DFT results

Ta3Te2 (I4/mmm) was studied in r²SCAN+rVV10, where its shear modulus μ equals 33 GPa and its Young's modulus E equals 86 GPa.
Within r2SCAN meta-GGA, NbNiOs (P63/mmc) is found to have a lowest energy change on exchanging the positions of two dissimilar atoms of 1.60 eV.
Within HSE06 hybrid DFT, ordered LiTa₀.₁₂₅Nb₀.₈₇₅O₃ (R3) is found to have a calculated band gap with SOC of 5.51 eV.
the Ge₃AsTe₆(103̄) surface (P2₁/m) was studied in r²SCAN+D4, where its specific surface energy equals 0.21 J/m2.
Within r2SCAN meta-GGA, Ag8Zn2In (C2/m) is found to have a net magnetization of 0.00 μ_B/atom.
Within HSE06 hybrid DFT, ordered In₀.₅Ga₀.₅O (R3̄m) is found to have a cell volume per atom of 12.6 A^3/atom.
Rb₄AuS (P4/nmm) was studied in r²SCAN+rVV10, where its calculated energy band gap equals 0.00 eV.
CsInTe (Pnma) was studied in r²SCAN+rVV10, where its volumetric mass density equals 4.98 g/cm³, its signed distance to the hull of all other phases (positive above) equals 75 meV atom⁻¹ and its cohesive energy of the solid equals 2.78 eV/atom.